First-principles data

compound & space group & system & measured & functional & result \\
\hline
α-boron & R-3m & -3% uniaxial strain along [1-100] & unstrained B (β-rhombohedral, R-3m): static permittivity = 11.55 (DC) & DFT (PBEsol) & static permittivity 10 \\
Zn4SSeTe2 & R3m & - & - & MACE-MPA-0 (machine-learned potential) & lowest optical phonon at the zone centre (negative if imaginary) 32.29 cm⁻¹ \\